We ran r2SCAN+rVV10 on LaAuS (P63/mmc) and found that its E_form is -1.58 eV/atom.